{"formula": "NbMn2S6", "sg": "C2/m", "xc": "r2SCAN+D3(BJ)", "avg. interlayer spacing [Å]": 5.760}
{"formula": "AsSe2", "sg": "C2", "xc": "HSE06+D3", "avg. interlayer spacing [Å]": 5.121}
{"formula": "InGaSe3", "sg": "C2/m", "xc": "r2SCAN+D3(BJ)", "avg. interlayer spacing [Å]": 10.40}
{"formula": "ordered Hf0.8Zr0.2Se2", "sg": "C2/m", "xc": "HSE06+D3", "avg. interlayer spacing [Å]": 6.325}
{"formula": "ordered ZrSe0.75Te1.25", "sg": "Pm", "xc": "r2SCAN+D3(BJ)", "avg. interlayer spacing [Å]": 6.574}
{"formula": "WMo2S4Te2", "sg": "Cm", "xc": "HSE06+D3", "avg. interlayer spacing [Å]": 6.675}
{"formula": "ordered Hf0.5Zr0.5SeTe", "sg": "Pm", "xc": "r2SCAN+D3(BJ)", "avg. interlayer spacing [Å]": 6.538}
{"formula": "SbSeCl", "sg": "P21/m", "xc": "rVV10", "avg. interlayer spacing [Å]": 6.046}
{"formula": "ZrSnSe4", "sg": "C2/m", "xc": "r2SCAN+D3(BJ)", "avg. interlayer spacing [Å]": 6.175}
{"formula": "Pt2Se3Te", "sg": "Pm", "xc": "r2SCAN+D3(BJ)", "avg. interlayer spacing [Å]": 5.213}
{"formula": "Sb2SeTe2", "sg": "C2/m", "xc": "rev-vdW-DF2", "avg. interlayer spacing [Å]": 9.998}
{"formula": "HfVS2Se2", "sg": "C2/m", "xc": "rVV10", "avg. interlayer spacing [Å]": 5.944}